First-principles data

At the DFT-r2SCAN level, YScRh2Ga4 in Amm2, orthorhombic shows an electron occupation of the 4s subshell per gallium atom of 1.1, a mean energy of the filled gallium 4s states measured from the Fermi level of -6.82 eV, an electron occupation of the 4p subshell per gallium atom of 2.2 and a mean energy of the filled gallium 4p states measured from the Fermi level of -3.03 eV.

According to DFT-r2SCAN, La3RhC4 in C2/m, monoclinic has an electron occupation of the 5d subshell per lanthanum atom of 2.0, a mean energy of the filled lanthanum 5d states measured from the Fermi level of -2.78 eV, an electron occupation of the 4f subshell per lanthanum atom of 0.2, a mean energy of the filled lanthanum 4f states measured from the Fermi level of -2.50 eV, an electron occupation of the 4d subshell per rhodium atom of 8.1 and a mean energy of the filled rhodium 4d states measured from the Fermi level of -3.29 eV.

According to r2SCAN+U, MnSn2F6 in C2/c, monoclinic has an electron occupation of the 3d subshell per manganese atom of 5.1, a centre of gravity of the occupied Mn 3d states with respect to the top of the valence band of -1.95 eV, an electron occupation of the 5s subshell per tin atom of 1.7, a centre of gravity of the occupied Sn 5s states with respect to the top of the valence band of -3.34 eV, an electron occupation of the 5p subshell per tin atom of 0.9 and a centre of gravity of the occupied Sn 5p states with respect to the top of the valence band of -3.31 eV.

According to DFT-r2SCAN, Y2ZrCu in P4/mmm, tetragonal has an electron occupation of the 4d subshell per yttrium atom of 2.2, a mean energy of the filled yttrium 4d states measured from the Fermi level of -1.42 eV, an electron occupation of the 4d subshell per zirconium atom of 3.1, a mean energy of the filled zirconium 4d states measured from the Fermi level of -0.85 eV, an electron occupation of the 3d subshell per copper atom of 9.7 and a mean energy of the filled copper 3d states measured from the Fermi level of -3.07 eV.

At the r2SCAN+rVV10 level, Fr2K2OI2 in I4/mmm shows an electron occupation of the 3p subshell per potassium atom of 6.0, a centre of gravity of the occupied K 3p states with respect to the top of the valence band of -13.92 eV, an electron occupation of the 2p subshell per oxygen atom of 5.4, a centre of gravity of the occupied O 2p states with respect to the top of the valence band of -0.28 eV, an electron occupation of the 5p subshell per iodine atom of 5.7 and a centre of gravity of the occupied I 5p states with respect to the top of the valence band of -3.18 eV.

At the DFT-r2SCAN level, Ba2Ga(OH)7 in C2/c, monoclinic shows an electron occupation of the 5p subshell per barium atom of 5.9, a centre of gravity of the occupied Ba 5p states with respect to the top of the valence band of -9.83 eV, an electron occupation of the 4s subshell per gallium atom of 0.5, a centre of gravity of the occupied Ga 4s states with respect to the top of the valence band of -5.51 eV, an electron occupation of the 4p subshell per gallium atom of 0.8 and a centre of gravity of the occupied Ga 4p states with respect to the top of the valence band of -3.49 eV.

According to DFT-r2SCAN, Bi3AuO6 in Cmc21, orthorhombic has an electron occupation of the 6s subshell per bismuth atom of 1.8, a centre of gravity of the occupied Bi 6s states with respect to the top of the valence band of -8.70 eV, an electron occupation of the 6p subshell per bismuth atom of 1.4, a centre of gravity of the occupied Bi 6p states with respect to the top of the valence band of -3.77 eV, an electron occupation of the 5d subshell per gold atom of 8.8 and a centre of gravity of the occupied Au 5d states with respect to the top of the valence band of -4.27 eV.

According to r2SCAN+rVV10, Ca8Bi5S in I-4, tetragonal has an electron occupation of the 6s subshell per bismuth atom of 1.8, a mean energy of the filled bismuth 6s states measured from the Fermi level of -10.02 eV, an electron occupation of the 6p subshell per bismuth atom of 4.8, a mean energy of the filled bismuth 6p states measured from the Fermi level of -1.40 eV, an electron occupation of the 3p subshell per sulfur atom of 5.4 and a mean energy of the filled sulfur 3p states measured from the Fermi level of -3.16 eV.

According to DFT-r2SCAN, Sr2BiRuO6 in P21/c, monoclinic has an electron occupation of the 2p subshell per oxygen atom of 5.1 and a centre of gravity of the occupied O 2p states with respect to the top of the valence band of -3.03 eV.

According to DFT-r2SCAN, Sc2Rh2Ga3 in C2/m, monoclinic has an electron occupation of the 3d subshell per scandium atom of 1.7, a mean energy of the filled scandium 3d states measured from the Fermi level of -2.24 eV, an electron occupation of the 4d subshell per rhodium atom of 8.4, a mean energy of the filled rhodium 4d states measured from the Fermi level of -2.84 eV, an electron occupation of the 4s subshell per gallium atom of 1.1 and a mean energy of the filled gallium 4s states measured from the Fermi level of -7.03 eV.

According to DFT-r2SCAN, Ba3SrPd8 in R3m has an electron occupation of the 5p subshell per barium atom of 5.9, a mean energy of the filled barium 5p states measured from the Fermi level of -13.97 eV, an electron occupation of the 4d subshell per palladium atom of 9.5 and a mean energy of the filled palladium 4d states measured from the Fermi level of -2.77 eV.

At the DFT-r2SCAN level, EuIrIn4 in Pmma, orthorhombic shows an electron occupation of the 5s subshell per indium atom of 1.0, a mean energy of the filled indium 5s states measured from the Fermi level of -5.81 eV, an electron occupation of the 5p subshell per indium atom of 2.0 and a mean energy of the filled indium 5p states measured from the Fermi level of -3.22 eV.